Computed values

crystal & system & method & remark & result \\
\hline
unpassivated (110) face of rutile-structured SnO$_2$ & ordered monolayer of the thiol C11H25NS (R-SH → RS* + H*, R = 11-aminoundecyl, H* on a surface anion), coverage 4.66 molecules nm⁻², 2 per surface cell & BEEF-vdW on rev-vdW-DF2 geometries & not checked against measurements; sensitive to the slab's thickness & reaction energy per molecule (from the uncoated surface and the gas, negative if favourable) -1.65 eV \\
clean GaN(10$\bar{1}$0) surface & ordered monolayer of the carboxylic acid C7H5F9O2 (R-COOH → RCOO* + H*, R = 1H,1H,2H,2H-perfluorohexyl, H* on a surface anion), coverage 2.03 molecules nm⁻², 1 per surface cell & BEEF-vdW on rev-vdW-DF2 geometries & not checked against measurements & reaction energy per molecule (from the uncoated surface and the gas, negative if favourable) -3.73 eV \\
bare hexagonal La2O3(0001) & ordered monolayer of the thiol C18H38S (R-SH → RS* + H*, R = octadecyl, H* on a surface anion), 2.99 molecules per nm², 2 per cell & BEEF-vdW on rev-vdW-DF2 geometries & not checked against measurements; includes a rearrangement of the surface & reaction energy per molecule (from the uncoated surface and the gas, negative if favourable) -1.96 eV \\
bare Ir(111) & ordered monolayer of the phosphonic acid C8H19O3P (R-PO(OH)2 → RPO3* + H2, R = octyl), 3.93 molecules per nm², 1 per cell & rev-vdW-DF2 & not checked against measurements; a thicker slab probably binds a little more strongly & reaction energy per molecule (from the uncoated surface and the gas, negative if favourable) -1.45 eV; reaction energy per area (from the uncoated surface and the gas, negative if favourable) -5.7 eV/nm² \\
clean rhodium (111) surface & ordered monolayer of the alcohol C8H18O (R-OH → RO* + ½ H2, R = octyl), coverage 4.6 molecules nm⁻², 2 per surface cell & optB88-vdW on rev-vdW-DF2 geometries & not checked against measurements & reaction energy per molecule (from the uncoated surface and the gas, negative if favourable) -1.20 eV \\
bare CoSi2(111), ending in a Si-Co-Si trilayer & ordered monolayer of the thiol C4H10S (R-SH → RS* + ½ H2, R = butyl), coverage 5.47 molecules nm⁻², 2 per surface cell & rev-vdW-DF2 & not checked against measurements & reaction energy per molecule (from the uncoated surface and the gas, negative if favourable) -1.18 eV; reaction energy per area (from the uncoated surface and the gas, negative if favourable) -6.4 eV/nm²; work function of the uncoated surface 5.31 eV \\
clean silver (111) surface & ordered monolayer of the carboxylic acid C7H6O2 (R-COOH → RCOO* + ½ H2, R = phenyl), coverage 3.97 molecules nm⁻², 2 per surface cell & optB88-vdW on rev-vdW-DF2 geometries & not checked against measurements & reaction energy per molecule (from the uncoated surface and the gas, negative if favourable) -0.80 eV \\
clean aluminum (111) surface & ordered monolayer of the phosphonic acid C12H11O3P (R-PO(OH)2 → RPO3H* + ½ H2, R = biphenyl-4-yl), coverage 4.84 molecules nm⁻², 2 per surface cell & optB88-vdW on rev-vdW-DF2 geometries & not checked against measurements; a thicker slab binds a little more weakly & reaction energy per molecule (from the uncoated surface and the gas, negative if favourable) -3.42 eV \\
clean NiAl(110) surface & ordered monolayer of the phosphonic acid C11H25O4P (R-PO(OH)2 → RPO3H* + ½ H2, R = 11-hydroxyundecyl), coverage 4.33 molecules nm⁻², 1 per surface cell & r2SCAN+rVV10 on rev-vdW-DF2 geometries & not checked against measurements & reaction energy per molecule (from the uncoated surface and the gas, negative if favourable) -3.34 eV; work function of the uncoated surface 4.90 eV \\
clean copper (100) surface & ordered monolayer of the thiol C11H25NS (R-SH → RS* + ½ H2, R = 11-aminoundecyl), coverage 5.26 molecules nm⁻², 2 per surface cell & rev-vdW-DF2 & not checked against measurements; without the metal adatoms that real thiolates bind & reaction energy per molecule (from the uncoated surface and the gas, negative if favourable) -2.39 eV; reaction energy per area (from the uncoated surface and the gas, negative if favourable) -12.6 eV/nm² \\
bare Pt(111) & ordered monolayer of the sulfonic acid C8H18O3S (R-SO3H → RSO3* + ½ H2, R = octyl), 3.75 molecules per nm², 1 per cell & rev-vdW-DF2 & not checked against measurements & reaction energy per molecule (from the uncoated surface and the gas, negative if favourable) -1.05 eV; reaction energy per area (from the uncoated surface and the gas, negative if favourable) -3.9 eV/nm²; work function of the uncoated surface 5.99 eV \\
unpassivated (110) face of rutile-structured TiO$_2$ & ordered monolayer of the thiol C12H10S (R-SH → RS* + H*, R = biphenyl-4-yl, H* on a surface anion), coverage 3.49 molecules nm⁻², 2 per surface cell & r2SCAN+rVV10 on rev-vdW-DF2 geometries & not checked against measurements; sensitive to the slab's thickness & reaction energy per molecule (from the uncoated surface and the gas, negative if favourable) -1.44 eV \\